Computed values

WNiB2 (Pnma); r²SCAN; plasma frequency ωp: 3.32 eV; Fermi-surface rms average of vF: 4.21 ×10⁵ m/s; product of resistivity and mean free path: 19.8 ×10⁻¹⁶ Ω m²; minimum unscreened plasma frequency: 3.10 eV; maximum plasma energy ħω_p: 3.56 eV; ρλ product along the best axis: 17.4 ×10⁻¹⁶ Ω m²
Ca5Pt3 (I4/mcm); r²SCAN; plasma frequency ωp: 2.44 eV; Fermi-surface rms average of vF: 3.89 ×10⁵ m/s; product of resistivity and mean free path: 34.3 ×10⁻¹⁶ Ω m²; minimum unscreened plasma frequency: 2.37 eV; maximum plasma energy ħω_p: 2.57 eV; ρλ product along the best axis: 29.7 ×10⁻¹⁶ Ω m²
WCr3 (P4/mmm); r²SCAN; plasma frequency ωp: 3.85 eV; Fermi-surface rms average of vF: 6.12 ×10⁵ m/s; product of resistivity and mean free path: 21.0 ×10⁻¹⁶ Ω m²; minimum unscreened plasma frequency: 3.76 eV; maximum plasma energy ħω_p: 4.03 eV; ρλ product along the best axis: 19.7 ×10⁻¹⁶ Ω m²
Cs2NaYbI6 (Fm-3m); r2SCAN+rVV10; plasma frequency ωp: 0.61 eV; Fermi-surface rms average of vF: 1.00 ×10⁵ m/s; product of resistivity and mean free path: 148 ×10⁻¹⁶ Ω m²; transport spin polarization Pt: -64 %
CeAg2UO2Se2 (P4mm); r²SCAN; plasma frequency ωp: 1.13 eV; Fermi-surface rms average of vF: 2.07 ×10⁵ m/s; product of resistivity and mean free path: 88.6 ×10⁻¹⁶ Ω m²; minimum unscreened plasma frequency: 0.79 eV; maximum plasma energy ħω_p: 1.26 eV; ρλ product along the best axis: 68.4 ×10⁻¹⁶ Ω m²
Y3Pt5Si (Imma); r²SCAN; plasma frequency ωp: 3.17 eV; Fermi-surface rms average of vF: 4.05 ×10⁵ m/s; product of resistivity and mean free path: 21.3 ×10⁻¹⁶ Ω m²; minimum unscreened plasma frequency: 2.47 eV; maximum plasma energy ħω_p: 4.14 eV; ρλ product along the best axis: 12.8 ×10⁻¹⁶ Ω m²
CaPd (Cmcm); r²SCAN; plasma frequency ωp: 3.07 eV; Fermi-surface rms average of vF: 5.29 ×10⁵ m/s; product of resistivity and mean free path: 31.7 ×10⁻¹⁶ Ω m²; minimum unscreened plasma frequency: 2.62 eV; maximum plasma energy ħω_p: 3.57 eV; ρλ product along the best axis: 24.5 ×10⁻¹⁶ Ω m²
YCo4B4 (P4_2/nmc); r²SCAN; plasma frequency ωp: 2.17 eV; Fermi-surface rms average of vF: 2.13 ×10⁵ m/s; product of resistivity and mean free path: 25.0 ×10⁻¹⁶ Ω m²; minimum unscreened plasma frequency: 1.38 eV; maximum plasma energy ħω_p: 2.47 eV; ρλ product along the best axis: 20.1 ×10⁻¹⁶ Ω m²
CrRu3Ga2 (P4/mmm); r²SCAN; plasma frequency ωp: 4.80 eV; Fermi-surface rms average of vF: 4.52 ×10⁵ m/s; product of resistivity and mean free path: 11.3 ×10⁻¹⁶ Ω m²; minimum unscreened plasma frequency: 3.77 eV; maximum plasma energy ħω_p: 5.24 eV; ρλ product along the best axis: 9.55 ×10⁻¹⁶ Ω m²
TaFeRuIr (Pmmm); r²SCAN; plasma frequency ωp: 4.35 eV; Fermi-surface rms average of vF: 4.21 ×10⁵ m/s; product of resistivity and mean free path: 12.1 ×10⁻¹⁶ Ω m²; minimum unscreened plasma frequency: 3.96 eV; maximum plasma energy ħω_p: 4.65 eV; ρλ product along the best axis: 10.4 ×10⁻¹⁶ Ω m²
Sn5Te6 (R-3m); r2SCAN+rVV10; plasma frequency ωp: 2.70 eV; Fermi-surface rms average of vF: 4.85 ×10⁵ m/s; product of resistivity and mean free path: 34.6 ×10⁻¹⁶ Ω m²; minimum unscreened plasma frequency: 2.44 eV; maximum plasma energy ħω_p: 2.82 eV; ρλ product along the best axis: 31.9 ×10⁻¹⁶ Ω m²
Mg6ZnGa (I4/mmm); r²SCAN; plasma frequency ωp: 7.58 eV; Fermi-surface rms average of vF: 11.0 ×10⁵ m/s; product of resistivity and mean free path: 9.78 ×10⁻¹⁶ Ω m²; minimum unscreened plasma frequency: 7.48 eV; maximum plasma energy ħω_p: 7.78 eV; ρλ product along the best axis: 9.19 ×10⁻¹⁶ Ω m²